Q: What does r2SCAN give for an O atom (bonded to 1 Ga and 2 Zn; 3.74 Å from the defect) at an O vacancy holding one H (charge +1; as H on metal; the missing O was bonded to 1 Ga and 2 Zn; nearest metals Zn at 1.6 Å, Zn at 1.9 Å, Ga at 2.8 Å, Ga at 3.2 Å and Ga at 3.4 Å) in amorphous Ga-Zn oxide (Ga:Zn = 1:1) (remark: such values missed their lab check; a learned potential made the glass; includes a lasting rearrangement of the glass)?
A: The nuclear quadrupole coupling constant C_Q of ¹⁷O is 4.31 MHz and the quadrupole asymmetry parameter η is 0.77.

Task: estimate the r2SCAN result for an O atom (bonded to 1 In, 2 Ga and 1 Zn at 2.00 to 2.19 Å) in a-InGaZnO (In:Ga:Zn = 1:2:1) (defect-free, quenched sample 5) (remark: such values missed their lab check; a learned potential made the glass).
Answer: nuclear quadrupole coupling constant C_Q of ¹⁷O -1.61 MHz and quadrupole asymmetry parameter η 0.58

Task: estimate the r2SCAN result for an O atom (bonded to 4 Zn; 3.03 Å from the defect) at interstitial H (charge -1; as H on metal; nearest metals Zn at 1.7 Å, Ga at 1.7 Å, Zn at 2.7 Å, Zn at 3.0 Å and Zn at 3.1 Å) in amorphous Ga-Zn oxide (Ga:Zn = 1:2) (remark: such values missed their lab check; a learned potential made the glass; usually not the lowest form at this charge).
Answer: nuclear quadrupole coupling constant C_Q of ¹⁷O 4.47 MHz and quadrupole asymmetry parameter η 0.11

Task: estimate the HSE06 on r2SCAN geometries result for an O atom (bonded to 2 In, 1 Ga and 1 Zn; 2.92 Å from the defect) at interstitial H (charge -1; as H on metal; nearest metals Zn at 1.8 Å, Zn at 1.8 Å, Zn at 2.5 Å, Zn at 2.7 Å and In at 3.0 Å) in a-InGaZnO (In:Ga:Zn = 1:1:2) (remark: such values missed their lab check; a learned potential made the glass; usually not the lowest form at this charge).
Answer: nuclear quadrupole coupling constant C_Q of ¹⁷O 2.89 MHz

Q: What does r2SCAN give for an O atom (bonded to 4 In at 2.09 to 2.39 Å) (the lower in coupling of 2 such) in amorphous indium-zinc oxide (5:1 In:Zn) (defect-free, quenched sample 3) (remark: such values missed their lab check; a learned potential made the glass)?
A: The nuclear quadrupole coupling constant C_Q of ¹⁷O is -2.12 MHz and the quadrupole asymmetry parameter η is 0.47.

Q: What does LAK on r2SCAN geometries give for an O atom (bonded to 2 In and 1 Ga; 3.22 Å from the defect) at an O vacancy with one H 2.5 Å away (charge -1; as H on metal; the missing O was bonded to 3 In and 1 Ga; the metals nearest to the vacant site are Ga at 1.6 Å, In at 2.1 Å, In at 2.2 Å, In at 2.4 Å and In at 3.6 Å) in a-InGaZnO (In:Ga:Zn = 10:1:1) (remark: such values missed their lab check; a learned potential made the glass; the structure isn't a minimum in HSE06; metals trap two of the electrons, and in HSE06 such forms are almost never as stable as charge +1)?
A: The nuclear quadrupole coupling constant C_Q of ¹⁷O is 4.45 MHz.

Q: What does LAK on r2SCAN geometries give for an O atom (neighbours Zn at 1.91 Å (which has 4 O), Zn at 1.94 Å (4 O), Zn at 2.00 Å (4 O), Zn at 2.01 Å (3 O); 2.55 Å from the defect) at interstitial H (charge -1; as H on metal; nearest metals Zn at 1.7 Å, Zn at 1.8 Å, Zn at 2.2 Å, Zn at 2.7 Å and Zn at 2.7 Å) in amorphous indium-zinc oxide (1:5 In:Zn) (remark: such values missed their lab check; a learned potential made the glass; usually not the lowest form at this charge)?
A: The nuclear quadrupole coupling constant C_Q of ¹⁷O is -2.51 MHz and the quadrupole asymmetry parameter η is 0.20.

Task: estimate the HSE06 on r2SCAN geometries result for an O atom (bonded to 2 Ga and 1 Zn; 2.93 Å from the defect) at an O vacancy (charge 0; the missing O was bonded to 3 Ga; nearest metals Ga at 1.4 Å, Ga at 1.9 Å, Ga at 2.7 Å, Zn at 3.2 Å and Ga at 3.5 Å) in amorphous gallium-zinc oxide (2:1 Ga:Zn) (remark: such values missed their lab check; a learned potential made the glass).
Answer: nuclear quadrupole coupling constant C_Q of ¹⁷O 4.94 MHz

Q: What does HSE06 on r2SCAN geometries give for an O atom (bonded to 4 In at 2.10 to 2.37 Å) in In2O3 in the amorphous state (defect-free, quenched sample 5) (remark: such values missed their lab check; a learned potential made the glass)?
A: The nuclear quadrupole coupling constant C_Q of ¹⁷O is 2.03 MHz.

Task: estimate the r2SCAN result for an O atom (bonded to 3 Ga; 2.55 Å from the defect) at an O vacancy holding one H (charge -1; as H on metal; the missing O was bonded to 3 Ga; nearest metals Ga at 1.7 Å, Ga at 1.8 Å, Ga at 2.2 Å, In at 3.2 Å and Ga at 3.4 Å) in amorphous In-Ga oxide (In:Ga = 1:5) (remark: such values missed their lab check; a learned potential made the glass; metals trap two of the electrons, and in HSE06 such forms are almost never as stable as charge +1).
Answer: nuclear quadrupole coupling constant C_Q of ¹⁷O 6.68 MHz and quadrupole asymmetry parameter η 0.19

Q: What does LAK on r2SCAN geometries give for an O atom (bonded to 3 In and 1 Zn; to 3 In and 2 Zn without the defect; 2.86 Å from the defect) at an O vacancy holding one H (charge -1; as H on metal; the missing O was bonded to 3 In and 2 Zn; nearest metals In at 1.8 Å, Zn at 2.1 Å, In at 2.3 Å, In at 2.8 Å and Zn at 2.9 Å) in amorphous In-Zn oxide (In:Zn = 1:2) (remark: such values missed their lab check; a learned potential made the glass; it may ionize in a larger cell; metals trap two of the electrons, and in HSE06 such forms are almost never as stable as charge +1)?
A: The nuclear quadrupole coupling constant C_Q of ¹⁷O is 1.70 MHz.

Task: estimate the r2SCAN result for an O atom (bonded to 1 In and 2 Ga; 2.84 Å from the defect) at interstitial H (charge -1; as H on metal; nearest metals In at 1.7 Å, In at 2.3 Å, Ga at 3.0 Å, In at 3.1 Å and Ga at 3.1 Å) in amorphous In-Ga oxide (In:Ga = 1:2) (remark: such values missed their lab check; a learned potential made the glass; usually not the lowest form at this charge).
Answer: nuclear quadrupole coupling constant C_Q of ¹⁷O 5.16 MHz and quadrupole asymmetry parameter η 0.45

Q: What does HSE06 on r2SCAN geometries give for an O atom (bonded to 3 In and 1 Zn; 2.58 Å from the defect) at an O vacancy holding one H (charge +1; as H on metal; the missing O was bonded to 4 In; nearest metals In at 2.1 Å, In at 2.2 Å, In at 2.6 Å, In at 2.6 Å and In at 3.7 Å) in a-InGaZnO (In:Ga:Zn = 3:1:1) (remark: such values missed their lab check; a learned potential made the glass)?
A: The nuclear quadrupole coupling constant C_Q of ¹⁷O is 2.73 MHz.

Q: What does HSE06 on r2SCAN geometries give for an O atom (bonded to 2 Ga at 1.80 to 1.86 Å) in a-InGaZnO (In:Ga:Zn = 2:3:1) (defect-free, quenched sample 4) (remark: such values missed their lab check; a learned potential made the glass)?
A: The nuclear quadrupole coupling constant C_Q of ¹⁷O is -5.35 MHz.

Task: estimate the r2SCAN result for an O atom (bonded to 3 In and 1 Zn at 1.99 to 2.31 Å) in a-InGaZnO (In:Ga:Zn = 2:1:2) (defect-free, quenched sample 6) (remark: such values missed their lab check; a learned potential made the glass).
Answer: nuclear quadrupole coupling constant C_Q of ¹⁷O 1.76 MHz and quadrupole asymmetry parameter η 0.71

Task: estimate the LAK on r2SCAN geometries result for an O atom (bonded to 3 In and 1 Ga; 3.48 Å from the defect) at an O vacancy (charge 0; the missing O was bonded to 1 In and 2 Ga; nearest metals Ga at 1.7 Å, Ga at 2.0 Å, In at 2.4 Å, In at 2.9 Å and Ga at 3.7 Å) in amorphous indium-gallium oxide (2:1 In:Ga) (remark: such values missed their lab check; a learned potential made the glass; it may ionize in a larger cell; the sign means little, as η is near 1).
Answer: nuclear quadrupole coupling constant C_Q of ¹⁷O -1.49 MHz

Q: What does HSE06 on r2SCAN geometries give for an O atom (bonded to 3 Ga; 3.64 Å from the defect) at interstitial H (charge -1; as H on metal; nearest metals Ga at 1.5 Å, Ga at 2.4 Å, Ga at 3.1 Å, Ga at 3.2 Å and Ga at 3.3 Å) in Ga2O3 in the amorphous state (remark: such values missed their lab check; a learned potential made the glass; usually not the lowest form at this charge; the sign means little, as η is near 1)?
A: The nuclear quadrupole coupling constant C_Q of ¹⁷O is -4.86 MHz.

Task: estimate the LAK on r2SCAN geometries result for an O atom (bonded to 2 In and 2 Zn; 2.99 Å from the defect) at an O vacancy (charge 0; the missing O was bonded to 4 In; nearest metals In at 1.8 Å, In at 1.9 Å, In at 1.9 Å, In at 3.6 Å and In at 3.7 Å) in a-InGaZnO (In:Ga:Zn = 5:1:3) (remark: such values missed their lab check; a learned potential made the glass).
Answer: nuclear quadrupole coupling constant C_Q of ¹⁷O 2.20 MHz

Task: estimate the HSE06 on r2SCAN geometries result for an O atom (bonded to 2 Ga and 1 Zn at 1.83 to 1.95 Å) in a-InGaZnO (In:Ga:Zn = 1:3:2) (defect-free, quenched sample 6) (remark: such values missed their lab check; a learned potential made the glass).
Answer: nuclear quadrupole coupling constant C_Q of ¹⁷O 5.88 MHz

Task: estimate the HSE06 on r2SCAN geometries result for an O atom (bonded to 2 In and 2 Zn; 2.53 Å from the defect) at an O vacancy holding one H (charge -1; as H on metal; the missing O was bonded to 3 In and 1 Zn; nearest metals Zn at 1.7 Å, In at 1.9 Å, In at 2.7 Å, Zn at 3.1 Å and In at 3.2 Å) in a-InGaZnO (In:Ga:Zn = 5:1:6) (remark: such values missed their lab check; a learned potential made the glass; metals trap two of the electrons, and in HSE06 such forms are almost never as stable as charge +1).
Answer: nuclear quadrupole coupling constant C_Q of ¹⁷O 2.29 MHz

Task: estimate the LAK on r2SCAN geometries result for an O atom (bonded to 1 In, 2 Ga and 1 Zn; 2.34 Å from the defect) at an O vacancy holding one H (charge -1; as H on metal; the missing O was bonded to 1 In, 2 Ga and 1 Zn; nearest metals Ga at 1.8 Å, Ga at 2.2 Å, In at 2.5 Å, Ga at 3.0 Å and Zn at 3.2 Å) in a-InGaZnO (In:Ga:Zn = 3:2:1) (remark: such values missed their lab check; a learned potential made the glass; it may ionize in a larger cell; metals trap two of the electrons, and in HSE06 such forms are almost never as stable as charge +1; includes a lasting rearrangement of the glass; the sign means little, as η is near 1).
Answer: nuclear quadrupole coupling constant C_Q of ¹⁷O -3.06 MHz

Q: What does HSE06 on r2SCAN geometries give for an O atom (bonded to 3 Zn; 3.14 Å from the defect) at an O vacancy (charge +2; the missing O was bonded to 1 Ga and 3 Zn; nearest metals Zn at 2.0 Å, Zn at 2.5 Å, Zn at 2.8 Å, Zn at 2.8 Å and Ga at 3.0 Å) in a-InGaZnO (In:Ga:Zn = 1:3:6) (remark: such values missed their lab check; a learned potential made the glass; includes a lasting rearrangement of the glass)?
A: The nuclear quadrupole coupling constant C_Q of ¹⁷O is 5.37 MHz.

Q: What does HSE06 on r2SCAN geometries give for an O atom (bonded to 1 In and 3 Zn; 3.07 Å from the defect) at an O vacancy holding two H (charge +2; as one H on metal and a hydroxyl; the missing O was bonded to 3 In and 1 Zn; nearest metals In at 2.0 Å, Zn at 2.3 Å, In at 2.4 Å, In at 2.8 Å and Zn at 2.8 Å) in a-InGaZnO (In:Ga:Zn = 2:1:3) (remark: such values missed their lab check; a learned potential made the glass)?
A: The nuclear quadrupole coupling constant C_Q of ¹⁷O is 2.31 MHz.

Q: What does r2SCAN give for an O atom (bonded to 4 In; 3.15 Å from the defect) at an O vacancy (charge 0; the missing O was bonded to 2 In and 1 Ga; nearest metals Ga at 1.6 Å, In at 2.0 Å, In at 2.3 Å, In at 3.6 Å and In at 3.7 Å) in amorphous indium-gallium oxide (1:1 In:Ga) (remark: such values missed their lab check; a learned potential made the glass)?
A: The nuclear quadrupole coupling constant C_Q of ¹⁷O is -1.65 MHz and the quadrupole asymmetry parameter η is 0.62.

Task: estimate the HSE06 on r2SCAN geometries result for an O atom (of a hydroxyl; neighbours Ga at 1.93 Å (which has 4 O), Zn at 2.07 Å (4 O), Zn at 2.31 Å (5 O); H at 0.969 Å; 0.97 Å from the defect) at interstitial H (charge +1; as a hydroxyl; nearest metals Ga at 2.5 Å, Zn at 2.6 Å, Zn at 2.9 Å, Zn at 2.9 Å and Zn at 3.0 Å) in amorphous Ga-Zn oxide (Ga:Zn = 1:5) (remark: such values missed their lab check; a learned potential made the glass).
Answer: nuclear quadrupole coupling constant C_Q of ¹⁷O -6.79 MHz and quadrupole asymmetry parameter η 0.51

Q: What does LAK on r2SCAN geometries give for an O atom (bonded to 2 Ga and 1 Zn; 3.76 Å from the defect) at an O vacancy holding two H (charge +2; as one H on metal and a hydroxyl; the missing O was bonded to 3 Ga; nearest metals Ga at 1.8 Å, Ga at 2.0 Å, Ga at 2.2 Å, Ga at 3.1 Å and Zn at 3.6 Å) in amorphous gallium-zinc oxide (5:1 Ga:Zn) (remark: such values missed their lab check; a learned potential made the glass; the sign means little, as η is near 1)?
A: The nuclear quadrupole coupling constant C_Q of ¹⁷O is -5.07 MHz.

Task: estimate the LAK on r2SCAN geometries result for an O atom (bonded to 2 In, 1 Ga and 1 Zn; 3.22 Å from the defect) at an O vacancy (charge +2; the missing O was bonded to 1 In, 2 Ga and 1 Zn; nearest metals In at 2.4 Å, Ga at 2.5 Å, Zn at 2.7 Å, Ga at 2.8 Å and Zn at 3.2 Å) in a-InGaZnO (In:Ga:Zn = 1:4:1) (remark: such values missed their lab check; a learned potential made the glass; includes a lasting rearrangement of the glass).
Answer: nuclear quadrupole coupling constant C_Q of ¹⁷O 1.67 MHz

Task: estimate the r2SCAN result for an O atom (bonded to 3 Ga and 1 Zn; to 2 Ga and 1 Zn without the defect; 2.71 Å from the defect) at an O vacancy with one H 2.6 Å away (charge -1; as H on metal; the missing O was bonded to 2 In and 2 Zn; the metals nearest to the vacant site are In at 1.6 Å, In at 2.0 Å, Zn at 2.2 Å, Zn at 2.3 Å and Ga at 3.4 Å) in low-density a-InGaZnO4 (ρ = 5.24 g/cm³) (remark: such values missed their lab check; a learned potential made the glass; metals trap two of the electrons, and in HSE06 such forms are almost never as stable as charge +1).
Answer: nuclear quadrupole coupling constant C_Q of ¹⁷O 3.43 MHz and quadrupole asymmetry parameter η 0.79

Q: What does LAK on r2SCAN geometries give for an O atom (bonded to 1 In and 3 Zn; 3.33 Å from the defect) at two interstitial H from a split H2 (charge 0; as one H on metal and a hydroxyl; the metals nearest to either H are Zn at 1.6 Å, Zn at 1.7 Å, Zn at 2.5 Å, Zn at 2.5 Å and In at 2.7 Å) in amorphous indium-zinc oxide (1:3 In:Zn) (remark: such values missed their lab check; a learned potential made the glass; includes a lasting rearrangement of the glass)?
A: The nuclear quadrupole coupling constant C_Q of ¹⁷O is 2.84 MHz.

Q: What does r2SCAN give for an O atom (bonded to 2 In and 2 Zn; 3.29 Å from the defect) at an O vacancy (charge 0; the missing O was bonded to 1 In and 3 Zn; nearest metals Zn at 1.9 Å, In at 2.2 Å, Zn at 2.3 Å, Zn at 2.3 Å and In at 3.3 Å) in amorphous indium-zinc oxide (2:1 In:Zn) (remark: such values missed their lab check; a learned potential made the glass; includes a lasting rearrangement of the glass)?
A: The nuclear quadrupole coupling constant C_Q of ¹⁷O is 1.61 MHz and the quadrupole asymmetry parameter η is 0.28.